DFT results

1. Ag2BrI (P4/mmm, #123), using the Na2BrI cell parameters: DFT (LDA) c33 25.68 GPa, c44 11.00 GPa, νH 0.400, longitudinal wave speed cL in a polycrystal 2.183 km/s, transverse wave speed cT in a polycrystalline solid 0.890 km/s, Debye temperature derived from elastic moduli 99.05 K
2. CrPt4Ni3 intermetallic (I4/mmm, #139), -2.4% uniaxial strain parallel to [001]: DFT (LDA) density of states N(E) averaged over approximately EF ± 0.2 eV 1.577 states/eV per atom, spin polarisation near the Fermi level 37.65 %, highest spin magnetic moment among all atomic sites 1.837 Bohr magnetons
3. Zr5CdPb3 intermetallic (P63/mcm, #193), biaxial ε∥ = -0.5%, (0001) plane: MACE-MPA-0 (machine-learned potential) volume per atom 23.0 Å^3/atom
4. ZnSb2O6 (C2/m), on the lattice of ZnV2O6: DFT-r2SCAN (remark: doubtful) directionally averaged hole effective mass (harmonic mean) 1.325 mₑ
5. WNb4 intermetallic (C2/m, #12), using the WMo4 cell parameters: DFT-PBEsol density of states N(E) averaged over approximately EF ± 0.2 eV 0.984 states/eV per atom
6. Pb2Hg3S4Se (R3m, #160): DFT-PBEsol volume per atom 29.5 Å^3/atom
7. hafnium trisulfide (HfS3) (P21/m, #11), -0.5% uniaxial strain parallel to [010]: rev-vdW-DF2 volume per atom 20.4 Å^3/atom
8. FePd2Al3 intermetallic (P4/mmm, #123): DFT-PBEsol volume per atom 13.2 Å^3/atom
9. LaH2I (R-3m, #166): r²SCAN+rVV10 electron effective mass 1.85 mₑ
10. Y2ReRu2 intermetallic (Immm, #71): MACE-MPA-0 (machine-learned potential) volume per atom 20.7 Å^3/atom
11. C8O4Te2 (Pnnm, #58), biaxial ε∥ = +1%, (001) plane: r²SCAN+D3(BJ) volume per atom 16.4 Å^3/atom
12. strontium magnesium oxide (SrMgO4) (C2, #5), biaxial ε∥ = +0.5%, (100) plane: TASK median of the energy distribution of optical transitions 11.79 eV
13. zirconium molybdenum germanide (Zr2MoGe6) (C222, #21): DFT-r2SCAN Debye temperature derived from elastic moduli 462.7 K
14. potassium indium selenide (KInSe2) (R-3m, #166): DFT-HSE06 electron effective mass 0.16 mₑ
15. TiCr4Mo2 intermetallic (R-3m, #166): DFT-PBEsol heat of formation -0.01 eV atom⁻¹
16. Au4Sn2BiSb (Cccm): PET-MAD-S 1.6 (machine-learned potential) volume per atom 23.7 Å^3/atom